Li5ON (space group P3m1) | HSE06 | calculated least direct gap: 2.99 eV
Cu4B12S7 (space group F4132) | r2SCANh | calculated least direct gap: 1.28 eV | density: 3.43 g/cm³ | energy above competing phases: 132 meV/atom
triclinic TlAgF6 (space group No. 2) | HSE06 | calculated least direct gap: 3.00 eV
monoclinic ZnAlAsTe (space group No. 8) | r2SCANh | calculated least direct gap: 2.38 eV | density: 4.82 g/cm³